Computed values

- RuVP in F-43m, (111) surface plane: r²SCAN surface energy 2.09 J/m²